DFT results

Task: estimate the HSE result for 24R-silicon carbide.
Answer: net magnetic moment μ 0.00 μB/atom

Q: What does r²SCAN give for GaAl2P3 in Pmn21?
A: The net magnetic moment μ is 0.00 μB/atom.

Task: estimate the r²SCAN result for Sc7Si2Te2 in Imm2.
Answer: net magnetic moment μ 0.00 μB/atom

Q: What does r²SCAN give for Ag3GeP7 in P21/m?
A: The net magnetic moment μ is 0.00 μB/atom.